{"formula": "Sc4RhNi2Zn", "sg": "R-3m, rhombohedral", "xc": "r2SCAN-L", "computed band gap [eV]": 0.0}
{"formula": "C6H4N2O", "sg": "P2_1/c, monoclinic", "case": "at 2 GPa", "xc": "r2SCAN+D3(BJ)", "mean electron mass [electron masses]": 3.26}